r²SCAN gives an In atom (bonded to 4 O; 3.84 Å from the defect) at an O vacancy (charge 0; the missing O was bonded to 3 In; nearest metals In at 1.7 Å, In at 2.0 Å, In at 2.6 Å, In at 3.8 Å and In at 3.8 Å) in amorphous In2O3 (remark: not checked against measurements; a learned potential made the glass; it may ionize in a larger cell; with the core hole its sign may differ) an initial-state In 1s binding-energy shift (relative to its element's mean in the defect-free film) of 0.43 eV and an initial-state In 1s binding-energy shift (relative to the same atom without the defect) of 0.10 eV. r²SCAN predicts that an In atom (bonded to 5 O; 3.45 Å from the defect) at interstitial H (charge -1; as H on metal; nearest metals Zn at 1.6 Å, Ga at 2.4 Å, Ga at 2.6 Å, Zn at 3.3 Å and Zn at 3.4 Å) in a-InGaZnO4 cooled at a rate of 270 × 10¹² K/s (remark: not checked against measurements; a learned potential made the glass; usually not the lowest form at this charge; includes a lasting rearrangement of the glass; without the cell's charged background, about 0.2 eV higher per unit of positive charge; with the core hole its sign may differ) has an initial-state In 1s binding-energy shift (relative to its element's mean in the defect-free film) of -0.46 eV and an initial-state In 1s binding-energy shift (relative to the same atom without the defect) of -0.23 eV. r²SCAN gives an In atom (bonded to 5 O; 3.97 Å from the defect) at an O vacancy holding two H (charge +2; as one H on metal and a hydroxyl; the missing O was bonded to 3 In; nearest metals In at 2.0 Å, In at 2.3 Å, In at 2.6 Å, In at 2.9 Å and In at 3.3 Å) in amorphous In-Ga-Zn oxide (In:Ga:Zn = 5:1:6) (remark: not checked against measurements; a learned potential made the glass; without the cell's charged background, about 0.2 eV higher per unit of positive charge; with the core hole its sign may differ) an initial-state In 1s binding-energy shift (relative to its element's mean in the defect-free film) of 0.14 eV and an initial-state In 1s binding-energy shift (relative to the same atom without the defect) of 0.09 eV. r²SCAN predicts that an In atom (with a share of the trapped electrons; neighbours O at 2.13, 2.16, 2.22 and 2.28 Å; nearest metal In at 2.94 Å; 2.8 Å from the defect) at interstitial H (charge -1; as a hydroxyl; nearest metals Zn at 2.3 Å, In at 2.5 Å, In at 2.8 Å, Zn at 2.8 Å and Ga at 3.1 Å) in amorphous In-Ga-Zn oxide (In:Ga:Zn = 1:1:2) (remark: not checked against measurements; a learned potential made the glass; it may ionize in a larger cell; metals trap two of the electrons, and in HSE06 such forms are almost never as stable as charge +1; includes a lasting rearrangement of the glass; without the cell's charged background, about 0.2 eV higher per unit of positive charge; with the core hole its sign may differ) has an initial-state In 1s binding-energy shift (relative to its element's mean in the defect-free film) of 0.09 eV and an initial-state In 1s binding-energy shift (relative to the same atom without the defect) of 0.21 eV.